Calculations on W3MoSe4Te4 (Cm, monoclinic) (-1% uniaxial strain along [100]) with rev-vdW-DF2 yield a calculated lowest direct bandgap of 1.004 eV.